Computed values

Within DFT-r2SCAN, WTiC2 (P31m) is found to have a cell volume per atom of 11.3 A^3/atom.
PdNi$_3$Ge$_2$ (P4mm) was studied in DFT-r2SCAN, where its cell volume per atom equals 12.9 A^3/atom.
MgSc2Pd3 (P4/mmm) was studied in PET-OMat-S (machine-learned potential), where its shear modulus (VRH average) equals 32.48 GPa, its isotropic Young's modulus in the Voigt–Reuss–Hill (VRH) scheme equals 87.80 GPa, its elastic tensor component C$_{11}$ equals 125.4 GPa, its elastic tensor component C$_{12}$ equals 88.13 GPa, its elastic tensor component C$_{13}$ equals 85.29 GPa and its elastic tensor component C$_{33}$ equals 118.8 GPa.
Within DFT-PBEsol, V$_2$AuCu (P4mm) is found to have a DOS within ~0.2 eV of E$_F$ of 1.225 states/eV per atom, a ⟨v$_F$⟩ of 2.299 10⁵ m/s, a shear modulus (VRH average) of 49.36 GPa, an isotropic Young's modulus in the Voigt–Reuss–Hill (VRH) scheme of 136.3 GPa, an elastic tensor component C$_{11}$ of 220.0 GPa and an elastic tensor component C$_{12}$ of 201.6 GPa.
Ca2Mg3Al (R-3m) was studied in AM05, where its cell volume per atom equals 25.8 A^3/atom.
PdNiP (P-62m) (on the lattice of FeNiP) was studied in DFT-r2SCAN, where its ⟨d$_{NN}$⟩ equals 2.275 Å and its mean bond length between the Pd site and its 11 nearest neighbours equals 2.562 Å.
Zn$_2$Cd$_4$SeTe$_5$ (P3m1) (biaxially strained by +3% in the (0001) plane, cell otherwise fixed) was studied in DFT-HSE06, where its calculated band gap equals 1.26 eV.
Ti2SnSSe5 (P3m1) (on the lattice of Hf2SnSSe5) was studied in rVV10, where its wavenumber of the lowest-lying optical phonon at the Brillouin zone centre (negative if imaginary) equals -40.31 cm-1.